{"formula": "amorphous SiO2 with 4.1 OH per nm²", "case": "C atom (in C4H11O3Si; bonded to 2 H, O and C; one of 2 alike) of the adsorbed product of the step O-Si(OEt)3* + H2O → O-Si(OH)(OEt)2* + EtOH (earlier: Si(OEt)4 binds at O-H and loses OEt as EtOH), coverage 0.69 per nm²", "xc": "r²SCAN ΔSCF on r²SCAN+rVV10 geometries", "remark": "its lab check passed, but had no case like this; one small patch, and a learned potential made the glass; the surface is metastable, as it has a lower form; the product may have lower forms", "C 1s core-level binding energy (CLBE, from the surface's pre-adsorption vacuum level, aligned to one measured peak) [eV]": 292.14}